When the gas-phase reaction MoOF4 + SiH3OSiOSiH3 → MoO(SiF(OSiH3)2)F3 (second reactant: a molecular model of a twofold Si, which is a silylene; surface modeled: silica) is calculated with ωB97X-D3(BJ), the partial charge on the product's molybdenum atom (Hirshfeld scheme) is 0.92 e and the Hirshfeld charge of the reaction-site Si atom in the product is 0.46 e.
We ran LAK ΔSCF on r²SCAN geometries on an O atom (neighbours Zn at 1.98 Å (which has 3 O), Zn at 1.98 Å (4 O), In at 2.09 Å (5 O), In at 2.18 Å (6 O); 2.69 Å from the defect) at an O vacancy holding two H (charge 0; as two H on metals; the missing O was bonded to 1 In and 3 Zn; nearest metals Zn at 1.9 Å, Zn at 2.1 Å, Zn at 2.3 Å, In at 2.6 Å and Zn at 3.1 Å) in amorphous indium gallium zinc oxide with an atomic ratio of In:Ga:Zn = 1:1:4 (remark: not checked against measurements; a learned potential made the glass) and found that its O 1s BE shift vs. mean O BE of the defect-free film is 0.45 eV.
We ran optB88-vdW//rev-vdW-DF2 on the elementary step CCHCHCHCHC* + * → CCHCHCHCC* + H* on Ir(111) (remark: the same calculation in rev-vdW-DF2 missed its lab check) and found that its E_TS − E_IS, with the adsorbed reactant as initial state is 1.50 eV.
When interstitial F diffusion in α-quartz GeO₂ (path: the lowest for long-range travel along one line, charge -1) is calculated with DFT-r2SCAN (remark: a rival form or path lies close; not checked against measurements), the activation energy for migration under hydrostatic strain, volume change -1.5% is 0.215 eV, the activation energy for migration under hydrostatic strain, volume change +1.5% is 0.294 eV, the E_m at -2% biaxial (001) in-plane strain is 0.161 eV, the E_m at +2% biaxial (001) in-plane strain is 0.384 eV, the E_m under [100] uniaxial stress at -1% strain (most favourable orientation) is 0.229 eV and the E_m under [100] uniaxial stress at +1% strain (most favourable orientation) is 0.276 eV.
When a Si atom (in H8NSi3; bonded to 2 H and N, and to 3 O of the surface) of reacted trisilylamine (split into H8NSi3 (on Al and O) and H (on Al)) on clean α-Al₂O₃(0001) (adsorbate coverage of 0.73 per nm²) is calculated with PBEsol ΔSCF on r²SCAN+rVV10 geometries (remark: its lab check passed, but had no case like this; other products may be lower), the Si 2p3/2 BE (vs. E_vac of the adsorbate-free surface, one-point calibration to experiment) is 106.10 eV.
When the reaction CoCp(CO)2(g) + 4 SiH2I2(g) → CoSi2(s) + CpH(g) + 2 SiI4(g) + 2 CO(g) + 7/2 H2(g) is calculated with ωB97M-V with measured sublimation enthalpies and rev-vdW-DF2's formation energy of the solid (remark: this method missed its lab check), the heat of reaction at 298 K (ΔH) is -1.71 eV.
When polar orthorhombic (Pca21) Hf0.5Zr0.5O2 ((001) film at -3% biaxial strain, one quasi-random Hf16Zr16O64 cell, single domain, axis 1 the long one and 3 along the polarization as counted from fluorite) is calculated with DFT-PBEsol (remark: not checked against measurements; functionals disagree widely), the piezoelectric constant e33 is -0.47 C/m2.
When Sb(NMe2)3 adsorbed on bare Cu(111) (adsorbed without dissociation, 1.14/nm²) is calculated with rev-vdW-DF2, the shortest adsorbate–surface Sb–Cu distance is 2.60 Å.
We ran dielectric-dependent range-separated hybrid r²SCAN on a vacancy of Mo beside O on S's site in free-standing monolayer 2H-MoS2 and found that its thermodynamically stable charge state with the Fermi level at mid-gap is 0.00 e, its upper limit of the stable charge-state range is 1 e and its most negative stable charge state is -2 e.
We ran DD-RSH-CAM on substitutional Gd on the Mg site in MgO (remark: this method missed its lab check on levels) and found that its ZPL for capture of a valence-band hole (initial charge state 0) is 8.30 eV, its Franck–Condon relaxation energy on hole trapping by the 0 charge state is 1.21 eV, its mean phonon energy ħω for hole capture at q = 0 is 83 meV, its lower bound on the HR factor for hole capture at charge 0 is 14.5, its classical barrier ΔE_b for non-radiative hole capture in the 0 charge state is 10.39 eV and its luminescence band maximum for radiative capture of a hole by the defect with charge 0 is 7.09 eV.
When an O atom (bonded to 3 Ga; 2.89 Å from the defect) at an O vacancy holding one H (charge +1; as H on metal; the missing O was bonded to 3 Ga; nearest metals Ga at 1.7 Å, Ga at 2.5 Å, Ga at 2.6 Å, Ga at 3.6 Å and Ga at 3.6 Å) in amorphous Ga₂O₃ is calculated with DFT-r2SCAN (remark: such values missed their lab check; a learned potential made the glass; includes a lasting rearrangement of the glass), the C_Q (e²qQ/h) of ¹⁷O is 6.13 MHz and the η_Q is 0.06.
When the 180° domain wall on (010) in polar orthorhombic (Pca21) ZrO₂ (with the tetragonal pattern reversed and the polar layers shifted by half a cell, at -3% biaxial strain across the polar axis) is calculated with HSE06 on r²SCAN+rVV10 geometries (remark: not checked against measurements), the computed band gap (of a single domain, on the supercell's k-mesh) is 5.44 eV, the computed band gap (with the walls, on the supercell's k-mesh) is 4.94 eV, the ΔE_v (relative to single domain) is 0.49 eV and the conduction band minimum relative to that of a single domain is -0.01 eV.